DFT results

formula; symmetry; case; theory; remark; result
tetragonal La3In4Ge; I4/mcm, no. 140; (110) face, outermost layer a half-occupied layer of In, subsurface La2In4; DFT (r2SCAN); -; work function φ 4.06 eV
germanium (Ge); -; Ga substitutional; hybrid DFT (HSE06); shallow levels aren't counted; only stable charge state -1 e
Al4B6O15; R3; Be on B's site, site 9b at 0.18 0.04 0.31, in the growth that favours it most; r2SCAN with HSE06 band edges; further charges may be stable; "formation energy (charge 0, Fermi level at VBM) 1.80 eV; formation energy (charge -1, Fermi level at VBM) 4.27 eV"
orthorhombic ordered Mg0.5Cd0.5Te; Amm2, no. 38; (010) face, outermost layer a half-occupied layer of CdTe, subsurface MgTe, from the bulk band edges; hybrid DFT (HSE06); -; E_vac − E_VBM 5.35 eV
HfZrO4; Pc; Si on Hf's site next to a vacancy of O, an ordered alloy; DFT (r2SCAN); -; "trap level Et − Ev (2+/0) 3.38 eV; trap level Et − Ev (0/−) 3.92 eV; trap level Et − Ev (−/2−) 4.02 eV"
NaMgF3; Pnma; (100) surface, ending in 2 F over Na, from the bulk band edges; DFT (r2SCAN); -; E_vac − E_VBM 9.39 eV
mullite-type Bi2Al4O9; -; (010) face, outermost layer Bi (out of BiAl), subsurface 2 O, Al (out of BiAl), O, O, Al2O, O, O, BiAl, 2 O, 2 O, BiAl and O, from the bulk band edges; DFT (r2SCAN); -; E_vac − E_VBM 5.85 eV
triclinic ordered Hf0.75Zr0.25O2; P1, no. 1; Zr-site Nb; hybrid DFT (HSE06); -; "trap level Et − Ev (+/0) 3.59 eV; trap depth Ec − Et (+/0) 2.19 eV; trap level Et − Ev (0/−) 4.20 eV; trap depth Ec − Et (0/−) 1.59 eV"
tetragonal ZnIn2SnP4; I-42m, no. 121; (110) face, outermost layer P, subsurface 2 In, from the bulk band edges; hybrid DFT (HSE06); -; EA 4.03 eV
Ba2CaUO6; C2/m; Li on Ca's site, in the growth that favours it most; r2SCAN with HSE06 band edges; -; defect formation energy at mid-gap 0.33 eV
sinoite (disilicon dinitride oxide); -; pair made of the N vacancy and the Si vacancy; hybrid DFT (HSE06); "v_N–v_Si(-3) can rearrange into a lower defect; v_N–v_Si(-3) may not be converged; v_N–v_Si can rearrange into a lower defect; v_N can rearrange into a lower defect; v_Si(-4) may not be converged; v_Si can rearrange into a lower defect"; binding energy Eb (energy released on pairing) for Fermi level at the conduction band minimum -0.31 eV
orthorhombic PtGeSe; Pca21, no. 29; Se-site As, at the chemical potential limit most favorable to the defect; r2SCAN with HSE06 band edges; -; "formation energy (charge 0, Fermi level at VBM) 0.81 eV; formation energy (charge -1, Fermi level at VBM) 0.82 eV"
orthorhombic W3O8; Pbam, no. 55; neutral O vacancy, at (0.11, 0.99, 0), Wyckoff 4g, in the O-rich regime; r2SCAN+U; -; defect formation energy 5.07 eV
trigonal vanadium hemicarbide (V2C); P-3m1, no. 164; (0001) face, outermost layer V, subsurface C; DFT (r2SCAN); -; work function φ 4.77 eV
langasite-type Sr3Al3NbSi2O14; -; (10-10) face, outermost layer O, subsurface Sr, from the bulk band edges; hybrid DFT (HSE06); -; EA 2.23 eV
triclinic Ag6Mo10O33; P-1, no. 2; Ag-site Cd, Wyckoff position 2i (0.49, 0.45, 0.76); r2SCAN with HSE06 band edges; further charges may be stable; "trap level Et − Ev (+/0) 2.35 eV; trap depth Ec − Et (+/0) 0.76 eV"